{"formula": "nitrochlorobenzene", "sg": "No. 1", "xc": "r²SCAN+D4", "density [g/cm³]": 1.71, "energy above competing phases [meV/atom]": 287}